| compound | system | theory | remark | top of the proposed energy profile, with the gas-phase reactant as the zero of energy [eV] |
|---|---|---|---|---|
| reaction Ru(EtCp)(dmpd)* → Ru(dmpd)* + (EtCp)* on Ru(10-15) precovered with 5.9 CO per nm² | 1.69 nm² cell, dmpd: 2,4-dimethylpentadienyl | r2SCAN+rVV10//rev-vdW-DF2 | the same calculation in rev-vdW-DF2 missed its lab check on clean surfaces' barriers; any barrier to entering the layer is left out; no saddle was found on the path | -4.11 |
| SiHCl3* → SiHCl2* + Cl* on Mo-precovered, Si-terminated tetragonal MoSi2(112) (19.4 Mo/nm²) | 1.24 nm² surface supercell | optB88-vdW//rev-vdW-DF2 | the same calculation in rev-vdW-DF2 missed its lab check on clean surfaces' barriers; no saddle was found on the path; further bonds break past the saddle | -0.93 |